{"compound": "Hf2AsTe2", "space_group": "R-3m", "system": "(0001) surface", "method": "DFT-r2SCAN", "E_surf [J m⁻²]": 0.05}
{"compound": "NbW4", "space_group": "C2/m", "system": "(201) surface", "method": "DFT-r2SCAN", "E_surf [J m⁻²]": 3.69}
{"compound": "K2TiTeS2", "space_group": "Cmcm", "system": "(110) surface", "method": "r²SCAN+rVV10", "E_surf [J m⁻²]": 0.35}
{"compound": "Hf4CN3", "space_group": "R-3m", "system": "(01-18) surface", "method": "DFT-r2SCAN", "E_surf [J m⁻²]": 1.74}
{"compound": "Ag2CdSiSe2S2", "space_group": "Pc", "system": "(110) surface", "method": "DFT-r2SCAN", "E_surf [J m⁻²]": 0.26}
{"compound": "olivine-type CaMgGeO4", "system": "(100) surface", "method": "DFT-r2SCAN", "E_surf [J m⁻²]": 1.11}
{"compound": "Th2PbC", "space_group": "P63/mmc", "system": "(20-21) surface", "method": "DFT-r2SCAN", "E_surf [J m⁻²]": 1.08}
{"compound": "Tl5Hg2Te5", "space_group": "C2/m", "system": "(10-1) surface", "method": "r²SCAN+rVV10", "E_surf [J m⁻²]": 0.32}
{"compound": "Y2O2(O2)", "space_group": "C2/m", "system": "(11-1) surface", "method": "DFT-r2SCAN", "E_surf [J m⁻²]": 0.99}
{"compound": "ZrPdSb", "space_group": "Pnma", "system": "(210) surface", "method": "DFT-PBEsol", "E_surf [J m⁻²]": 1.16}
{"compound": "Sr2Y3Te6", "space_group": "C2/m", "system": "(131) surface", "method": "r²SCAN+rVV10", "E_surf [J m⁻²]": 0.47}
{"compound": "Nd2Mo4O15", "space_group": "P-1", "system": "(101) surface", "method": "DFT-r2SCAN", "E_surf [J m⁻²]": 0.43}
{"compound": "Ti2Ni2In", "space_group": "P4_2/mnm", "system": "(112) surface, spin-paired calculation", "method": "DFT-r2SCAN", "E_surf [J m⁻²]": 1.94}
{"compound": "Ba2LaTaO6", "space_group": "C2/m", "system": "(11-1) surface", "method": "DFT-r2SCAN", "E_surf [J m⁻²]": 0.93}
{"compound": "HfWSi", "space_group": "Pnma", "system": "(102) surface", "method": "r²SCAN+rVV10", "E_surf [J m⁻²]": 3.11}
{"compound": "Aurivillius-phase barium bismuth niobate", "system": "(103) surface", "method": "DFT-r2SCAN", "remark": "perhaps lowered by a distortion", "E_surf [J m⁻²]": 0.79}
{"compound": "stannite Cu2CdSiTe4", "system": "(001) surface", "method": "DFT-r2SCAN", "remark": "may be polar", "E_surf [J m⁻²]": 0.84}
{"compound": "ScAl3N4", "space_group": "I-42m", "system": "(102) surface", "method": "DFT-r2SCAN", "E_surf [J m⁻²]": 2.05}
{"compound": "Sn2Te3", "space_group": "R-3m", "system": "(0001) surface", "method": "DFT-r2SCAN", "E_surf [J m⁻²]": 0.06}
{"compound": "Y5Ga3", "space_group": "P6_3/mcm", "system": "(10-10) surface", "method": "DFT-r2SCAN", "E_surf [J m⁻²]": 1.14}
{"compound": "TbCu3S3", "space_group": "R-3", "system": "(10-11) surface", "method": "DFT-r2SCAN", "E_surf [J m⁻²]": 0.58}
{"compound": "Gd4SiS3", "space_group": "I4/mmm", "system": "(001) surface", "method": "DFT-r2SCAN", "E_surf [J m⁻²]": 0.76}
{"compound": "CuTaO3", "space_group": "C2/m", "system": "(010) surface", "method": "DFT-r2SCAN", "E_surf [J m⁻²]": 0.95}
{"compound": "half-Heusler TiNiSb", "system": "(110) surface", "method": "r²SCAN+rVV10", "E_surf [J m⁻²]": 1.35}